O3Sc2 in R-3c
functional: r2SCAN+rVV10
formation energy: -3.9 eV/atom
observed: O3Sc2 (C-type (bcc), Ia-3): formation enthalpy -1909 kJ/mol (298.15 K)

Y3Ru4Zn7 in Immm
functional: r²SCAN
formation energy: -0.3 eV/atom

YBi2O4I in P4/mmm
functional: r²SCAN
formation energy: -2.1 eV/atom

AgS in P3_2
functional: r²SCAN
formation energy: 0.0 eV/atom

CNZr2 in P4/mmm
functional: r²SCAN
formation energy: -1.5 eV/atom

B3SeTa2 in P-3m1
functional: GGA-PBE
formation energy: -0.7 eV/atom

LaY in R-3m
functional: GGA-PBEsol
formation energy: 0.0 eV/atom

CuLi2Rh in Pmmm
functional: r²SCAN
formation energy: -0.1 eV/atom

H4RbSc in P4/mmm
functional: r²SCAN
formation energy: -0.3 eV/atom

Be2F5Rb in P31m
functional: GGA-PBEsol
formation energy: -3.2 eV/atom

CsSn5 in P6/mmm
functional: r2SCAN+rVV10
formation energy: -0.1 eV/atom

BeCoNiSi in P4/nmm
functional: r²SCAN
formation energy: -0.5 eV/atom

Hf2Li10MoN8 in P2_1/m
functional: HSE
formation energy: -1.0 eV/atom

BiCsO9Re2 in P-1
functional: r²SCAN
formation energy: -1.8 eV/atom

SSbTi2 in P6_3/mmc
functional: r²SCAN
formation energy: -1.1 eV/atom

CaIS2Sb in C2/m
functional: r2SCAN+rVV10
formation energy: -1.2 eV/atom

GaRbSi2Te6 in P1
functional: r2SCAN+rVV10
formation energy: -0.4 eV/atom

CaF4Tl2 in I4/mmm
functional: r²SCAN
formation energy: -2.9 eV/atom

H4MoV3 in C2/m
functional: r²SCAN
formation energy: -0.1 eV/atom

AuAlSe2 in Cc
functional: r²SCAN
formation energy: -0.6 eV/atom

α-Bi2O5Se
functional: r²SCAN
formation energy: -1.2 eV/atom
observed: formation enthalpy -902.5 kJ/mol (polycrystal, 298.15 K, solution calorimetry)

Al3Pd2Ru in P-3m1
functional: r²SCAN
formation energy: -0.8 eV/atom

ordered K0.5Li0.5N3 in I222
functional: r²SCAN
formation energy: -0.1 eV/atom

BaSrNH in R3m
functional: r²SCAN
formation energy: -0.7 eV/atom

F5IPb3 in P-6m2
functional: r²SCAN
formation energy: -2.2 eV/atom

BaS3Sb in P2_1/c
functional: r²SCAN
formation energy: -1.1 eV/atom

rock-salt PTh
functional: r²SCAN
formation energy: -1.7 eV/atom
observed: formation enthalpy -361.3 kJ/mol (298 K, relative to white phosphorus)

CsRbBr5Cl in P21
functional: r2SCAN+rVV10
formation energy: -1.1 eV/atom

OSr in P6_3/mmc
functional: r²SCAN
formation energy: -2.9 eV/atom
observed: OSr (rock salt, Fm-3m): formation enthalpy -141 kcal/mol

K2Na2BaSb2 in R-3m
functional: r²SCAN
formation energy: -0.8 eV/atom

HLuSe in P-6m2
functional: r²SCAN
formation energy: -1.5 eV/atom

Ag2Te in P21/c
functional: HSE
formation energy: -0.2 eV/atom
observed: formation enthalpy -36 kJ/mol (298.15 K)